With r²SCAN+rVV10, we obtain for a vacuum-separated ZrO2 (101) slab containing 8 cation planes and constructed from the non-centrosymmetric orthorhombic structure (space group Pca2_1) (P ∥ c, 2 H2O(ads) per face, 37 Å² cell) (remark: not checked against measurements; it may have no barrier to the lower form; only metastable) an expansion (+) or contraction (−) of the 1–2 cation layer spacing relative to bulk (numbering starts at the face the polarization points toward) of -14.9 %, an expansion (+) or contraction (−) of the 2–3 cation layer spacing relative to bulk (numbering starts at the face the polarization points toward) of 5.2 %, an expansion (+) or contraction (−) of the 3–4 cation layer spacing relative to bulk (numbering starts at the face the polarization points toward) of -0.9 %, an expansion (+) or contraction (−) of the 4–5 cation layer spacing relative to bulk (numbering starts at the face the polarization points toward) of 1.6 %, an expansion (+) or contraction (−) of the 5–6 cation layer spacing relative to bulk (numbering starts at the face the polarization points toward) of 0.6 % and an expansion (+) or contraction (−) of the 6–7 cation layer spacing relative to bulk (numbering starts at the face the polarization points toward) of 3.8 %.

With r²SCAN+rVV10, we obtain for a free-standing (100) film of 4 cation layers cut from antipolar orthorhombic (Pbca) HfO2 (indexed on a 10.0 × 5.2 × 5.0 Å cell, bare) (remark: this method missed its lab check; it may have no barrier to the lower form; only metastable) a (d_1,2 − d_bulk)/d_bulk for cation planes numbered from the surface (mean over both sides of the slab) of -2.4 % and a (d_2,3 − d_bulk)/d_bulk for cation planes numbered from the surface (mean over both sides of the slab) of 0.4 %.